With MACE-MPA-0 (machine-learned potential), we obtain for Ni3Pb [P63/mmc] a Hill-averaged shear modulus G_H of 44.09 GPa, an E_VRH of 117.3 GPa, a C11 of 148.1 GPa, a C12 of 77.38 GPa, a C13 of 99.29 GPa and a C33 of 223.6 GPa.

Calculations on AuAg4Sn [C2/m] with MACE-MPA-0 (machine-learned potential) yield a Hill-averaged shear modulus G_H of 18.01 GPa, an E_VRH of 50.05 GPa, a Poisson's ratio (Hill) of 0.390, a longitudinal sound speed in the polycrystalline material of 3.020 km s⁻¹, a polycrystalline transverse sound velocity of 1.284 km s⁻¹ and an elastic Debye temperature θ_D of 162.2 K.

Calculations on Ti3VW2Rh3Ga3 [Imm2] with MACE-MPA-0 (machine-learned potential) (remark: not the ground state) yield a Hill-averaged shear modulus G_H of 82.70 GPa, an E_VRH of 219.9 GPa, a highest Gamma-point phonon wavenumber of the calculated cell of 270.1 cm^-1, a mixing energy relative to TiVRhGa and TiWRhGa in the F-43m structure of -2.369 meV atom⁻¹, a Poisson's ratio (Hill) of 0.330 and a longitudinal sound speed in the polycrystalline material of 5.643 km s⁻¹.

Calculations on LaTiPt2Ga [I-4m2] with PET-MAD-S 1.6 (machine-learned potential) yield a Hill-averaged shear modulus G_H of 25.17 GPa, an E_VRH of 70.59 GPa, a C11 of 140.9 GPa, a C12 of 98.65 GPa, a C13 of 114.5 GPa and a C33 of 155.3 GPa.

Calculations on Sn2Sc2Te5 [P-3m1] with rVV10 yield a Hill-averaged shear modulus G_H of 17.49 GPa, an E_VRH of 44.82 GPa, a C11 of 64.68 GPa, a C12 of 20.96 GPa and a C13 of 21.69 GPa.

With GGA-PBEsol, we obtain for AlPS2Se2 [P1] a Hill-averaged shear modulus G_H of 14.73 GPa, an E_VRH of 36.33 GPa, a Poisson's ratio (Hill) of 0.233, a longitudinal sound speed in the polycrystalline material of 3.603 km s⁻¹ and a polycrystalline transverse sound velocity of 2.125 km s⁻¹.

With PET-MAD-S 1.6 (machine-learned potential), we obtain for ordered Zn2PbSe2Te0.5S0.5 [Cm] a Hill-averaged shear modulus G_H of 11.86 GPa, an E_VRH of 31.50 GPa, a Poisson's ratio (Hill) of 0.328, a longitudinal sound speed in the polycrystalline material of 2.853 km s⁻¹, a polycrystalline transverse sound velocity of 1.444 km s⁻¹ and an elastic Debye temperature θ_D of 158.7 K.

With PET-OMat-S (machine-learned potential), we obtain for TaPdS2 [R-3m] a Hill-averaged shear modulus G_H of 35.66 GPa, an E_VRH of 95.47 GPa, a C11 of 129.7 GPa, a C12 of 44.40 GPa, a C13 of 76.24 GPa and a C33 of 340.8 GPa.

With PET-OMAD-S (machine-learned potential), we obtain for ZrPtSi [Pnma] a Hill-averaged shear modulus G_H of 93.28 GPa, an E_VRH of 238.2 GPa, a Poisson's ratio (Hill) of 0.277, a longitudinal sound speed in the polycrystalline material of 5.281 km s⁻¹, a polycrystalline transverse sound velocity of 2.933 km s⁻¹ and an elastic Debye temperature θ_D of 385.6 K.

With GGA-PBEsol, we obtain for Cs2AlH5 [P4/mmm] a Hill-averaged shear modulus G_H of 15.65 GPa, an E_VRH of 37.16 GPa, a C11 of 42.66 GPa, a C12 of -0.36 GPa and a C13 of 11.34 GPa.

Calculations on In4AsBi3 [Pmm2] with GGA-PBEsol yield a Hill-averaged shear modulus G_H of 15.71 GPa, an E_VRH of 41.60 GPa, a highest Gamma-point phonon wavenumber of the calculated cell of 192.2 cm^-1, a Poisson's ratio (Hill) of 0.324, a longitudinal sound speed in the polycrystalline material of 2.970 km s⁻¹ and a polycrystalline transverse sound velocity of 1.516 km s⁻¹.

Calculations on Sr4Te3 [R-3m] with GGA-PBEsol yield a Hill-averaged shear modulus G_H of 14.46 GPa, an E_VRH of 36.87 GPa, a C11 of 45.49 GPa, a C12 of 17.83 GPa, a C13 of 17.70 GPa and a C33 of 48.50 GPa.

Calculations on manganese metasilicate (MnSiO3) [R-3] with rigid-ion Morse (force field) yield a Hill-averaged shear modulus G_H of 56.59 GPa, an E_VRH of 152.1 GPa and a Poisson's ratio (Hill) of 0.344.

With SevenNet-l3i5 (machine-learned potential), we obtain for RbSr2O6I [R-3] a Hill-averaged shear modulus G_H of 26.29 GPa, an E_VRH of 67.52 GPa, a C11 of 104.9 GPa, a C12 of 41.91 GPa, a C13 of 20.15 GPa and a C33 of 98.00 GPa.

With PET-OMat-S+D3(BJ) (machine-learned potential), we obtain for ordered ScGa0.5Al1.5P3 [P31m] a Hill-averaged shear modulus G_H of 21.63 GPa, an E_VRH of 59.38 GPa, a C11 of 110.5 GPa, a C12 of 64.34 GPa, a C13 of 61.75 GPa and a C33 of 104.9 GPa.

With MACE-MPA-0 (machine-learned potential), we obtain for Sr4Pd3PtAs4 [C2] a Hill-averaged shear modulus G_H of 26.71 GPa, an E_VRH of 70.06 GPa, a highest Gamma-point phonon wavenumber of the calculated cell of 184.0 cm^-1, a mixing energy relative to SrPtAs and SrPdAs in the I41md structure of -4.761 meV atom⁻¹, a Poisson's ratio (Hill) of 0.311 and a longitudinal sound speed in the polycrystalline material of 3.811 km s⁻¹.

With SevenNet-l3i5 (machine-learned potential), we obtain for Ba2CaSnTe4 [P2/m] a Hill-averaged shear modulus G_H of 15.20 GPa, an E_VRH of 39.09 GPa, a Poisson's ratio (Hill) of 0.286, a longitudinal sound speed in the polycrystalline material of 3.162 km s⁻¹, a polycrystalline transverse sound velocity of 1.732 km s⁻¹ and an elastic Debye temperature θ_D of 170.0 K.

With GGA-PBEsol, we obtain for LuZrSbO6 [P312] a Hill-averaged shear modulus G_H of 74.58 GPa, an E_VRH of 192.9 GPa, a C11 of 294.1 GPa, a C12 of 139.5 GPa and a C13 of 107.1 GPa.

Calculations on TiAgZnAl [F-43m] with SevenNet-l3i5 (machine-learned potential) yield a Hill-averaged shear modulus G_H of 8.36 GPa, an E_VRH of 24.41 GPa, a C11 of 102.0 GPa, a C12 of 98.67 GPa, a C44 of 20.51 GPa and a Poisson's ratio (Hill) of 0.459.

Calculations on CdHgZn4S6 [P3m1] with Stillinger-Weber (force field) yield a Hill-averaged shear modulus G_H of 30.17 GPa, an E_VRH of 80.76 GPa, a C11 of 131.5 GPa, a C12 of 61.52 GPa, a C13 of 59.02 GPa and a C33 of 128.3 GPa.

Calculations on LiScC [F-43m] with PET-OMAD-S+D3(BJ) (machine-learned potential) yield a Hill-averaged shear modulus G_H of 52.95 GPa, an E_VRH of 138.1 GPa, a C11 of 243.2 GPa, a C12 of 54.09 GPa, a C44 of 35.18 GPa and a Poisson's ratio (Hill) of 0.303.

Calculations on Cu2HgIn2Se5 [Cm] with PET-OMAD-S (machine-learned potential) yield a Hill-averaged shear modulus G_H of 18.25 GPa, an E_VRH of 49.49 GPa, a highest Gamma-point phonon wavenumber of the calculated cell of 218.0 cm^-1, a Poisson's ratio (Hill) of 0.356, a longitudinal sound speed in the polycrystalline material of 3.590 km s⁻¹ and a polycrystalline transverse sound velocity of 1.697 km s⁻¹.

With Stillinger-Weber (force field), we obtain for Hg6S5Se [R3m] a Hill-averaged shear modulus G_H of 23.17 GPa, an E_VRH of 62.17 GPa, a C11 of 98.33 GPa, a C12 of 51.44 GPa, a C13 of 46.57 GPa and a C33 of 102.7 GPa.

With MACE-MPA-0 (machine-learned potential), we obtain for La3Y3Li3Mg2Al [Imm2] a Hill-averaged shear modulus G_H of 20.62 GPa, an E_VRH of 50.94 GPa, a Poisson's ratio (Hill) of 0.235, a longitudinal sound speed in the polycrystalline material of 3.914 km s⁻¹, a polycrystalline transverse sound velocity of 2.304 km s⁻¹ and an elastic Debye temperature θ_D of 251.0 K.

With PET-OMAD-S (machine-learned potential), we obtain for GaAl2BN4 [Pm] a Hill-averaged shear modulus G_H of 121.2 GPa, an E_VRH of 306.6 GPa, a Poisson's ratio (Hill) of 0.265, a H_V (empirical estimate) of 18.31 GPa, a longitudinal sound speed in the polycrystalline material of 9.509 km s⁻¹ and a polycrystalline transverse sound velocity of 5.380 km s⁻¹.

With PET-OMat-S (machine-learned potential), we obtain for La2AuCu [P4/mmm] a Hill-averaged shear modulus G_H of 20.18 GPa, an E_VRH of 54.24 GPa, a C11 of 93.02 GPa, a C12 of 40.50 GPa, a C13 of 41.60 GPa and a C33 of 87.42 GPa.

With PET-OMAD-S (machine-learned potential), we obtain for Pb3MgSnTe5 [R3m] a Hill-averaged shear modulus G_H of 20.18 GPa, an E_VRH of 51.96 GPa, a C11 of 65.13 GPa, a C12 of 22.91 GPa, a C13 of 33.71 GPa and a C33 of 55.85 GPa.

With MACE-MPA-0 (machine-learned potential), we obtain for CaNb2Ir2 [I4/mmm] a Hill-averaged shear modulus G_H of 45.08 GPa, an E_VRH of 121.2 GPa, a C11 of 199.1 GPa, a C12 of 84.74 GPa, a C13 of 106.2 GPa and a C33 of 171.8 GPa.

Calculations on InGa4AlN6 [P3m1] with GFN1-xTB (tight binding) yield a Hill-averaged shear modulus G_H of 46.32 GPa, an E_VRH of 119.4 GPa, a C11 of 160.9 GPa, a C12 of 63.86 GPa, a C13 of 52.56 GPa and a C33 of 191.6 GPa.

With PET-OMAD-S (machine-learned potential), we obtain for ZrAuGe2 [P4/mmm] a Hill-averaged shear modulus G_H of 31.12 GPa, an E_VRH of 85.97 GPa, a C11 of 144.2 GPa, a C12 of 130.9 GPa, a C13 of 90.13 GPa and a C33 of 174.2 GPa.

With GGA-PBEsol, we obtain for TiSi4C5 [P3m1] a Hill-averaged shear modulus G_H of 102.9 GPa, an E_VRH of 265.0 GPa, a C11 of 427.8 GPa, a C12 of 111.8 GPa and a C13 of 89.13 GPa.

With GGA-PBEsol, we obtain for B3P2N [P3m1] a Hill-averaged shear modulus G_H of 141.7 GPa, an E_VRH of 343.3 GPa, a C11 of 358.8 GPa, a C12 of 143.2 GPa and a C13 of 65.64 GPa.